Simulation summary

When monoclinic Ba2VO4 (P21/c, monoclinic) is calculated with r2SCAN+U, with HSE06's ε∞, the max. Gamma-point phonon frequency (incl. LO/TO splitting) is 802 1/cm and the maximum refractive index n over all polarization directions is 1.94.
We ran HSE06 on 2H-LiNbSe2 (P63/mmc, hexagonal) and found that its calculated smallest valence-to-conduction band separation at the same k-point is 1.70 eV.